Calculated properties

Compound & Space group & System & Theory & Remark & Surface formation energy [J m⁻²] \\
\hline
intermetallic Ni$_{4}$Cu & #87 & (110) slab, 3.9 Å thick film & HSE06 & doubtful: it includes the strain energy of another functional's geometry & 1.71 \\
intermetallic Pt$_{3}$Cu$_{4}$ & #139 & (100) slab, 5.5 Å thick film & PBEsol & - & 2.04 \\
intermetallic PtAg$_{2}$ & #10 & (100) slab, 13.9 Å thick film & HSE06 & doubtful: it includes the strain energy of another functional's geometry & 0.95 \\
CrAl8 & I4/mmm & (001) surface, 5.9 Å film & r2SCAN & - & 1.25 \\